Calculations on Nd2Rh3Ge5 [Ibam] with DFT-r2SCAN yield a total magnetic moment μ_tot excluding 4f electrons of 0.00 μB per formula unit.